Computed values

formula  space group  system  functional  result
CuAl(110) slab  P4/mmm  7.9 Å slab  PET-OMat-S (machine-learned potential)  surface formation energy 1.22 J/m²
TaTiSi4(010) slab  Amm2  7.1 Å slab  PET-OMAD-S (machine-learned potential)  surface formation energy 2.01 J/m²
PtCo(001) slab  P2/m  12.9 Å slab  r2SCAN  magnetic moment 1.14 μB per atom
Al2TeSe  R3m  -  r2SCAN+rVV10  CBM effective mass 0.41 m0